Computed values

## gaseous CdI2⁺, doublet, cation of: cadmium diiodide
ωB97X-D3(BJ) results
Hirshfeld charge of the cadmium atom: 0.60 e
lowest net atomic charge on I from Hirshfeld population analysis: -0.04 e
most positive Hirshfeld charge on a single I atom: 0.45 e
Hirshfeld spin population on the Cd atom: 0.02
min. Hirshfeld spin on one I atom: 0.01
highest Hirshfeld atomic spin density on any I atom: 0.97